When SnCuNiCo (#38) (periodic 1/1 multilayer) is calculated with GGA-PBEsol, the average distance from Co to its 12 nearest neighbors is 2.613 Å. We ran GGA-PBEsol on Ni₂CoFeMn₄ (#47) (periodic 1/1 multilayer) (remark: doubtful) and found that its average distance from Co to its 12 nearest neighbors is 2.442 Å.